CsErSiS4 [P212121] / r²SCAN+rVV10 / Cs RMS displacement per axis at 298 K 0.163 Å / Er RMS displacement per axis at 298 K 0.102 Å / Si RMS displacement per axis at 298 K 0.100 Å / S RMS displacement per axis at 298 K 0.111 Å
AlSiAsS [P3m1] / r²SCAN+rVV10 / F_vib including zero-point energy at 50 K 49 meV/atom / F_vib including zero-point energy at 100 K 47 meV/atom / F_vib including zero-point energy at 200 K 34 meV/atom / F_vib including zero-point energy at 298 K 13 meV/atom / F_vib including zero-point energy at 600 K -93 meV/atom / F_vib including zero-point energy at 1000 K -291 meV/atom
TiV3O8 [P1] / r²SCAN+U and HSE06 / highest longitudinal piezoelectric constant e 0.53 C m⁻² / effective d_33 along the optimum direction 3.3 pC/N / max. piezo charge constant d (shear mode) 4.6 pC/N / magnitude of the piezoelectric charge constant under hydrostatic pressure 1.2 pC/N / largest longitudinal piezoelectric voltage constant 17.3 mV m/N / (k_t²)_max 0.5 %
Ga2HfF6 [P42/mnm] / r²SCAN+rVV10 / ΔE_hull 227 meV/atom / E_coh 4.94 eV per atom / theoretical density 4.38 g/cm^3 / energy of formation including the spin-orbit interaction -2.931 eV per atom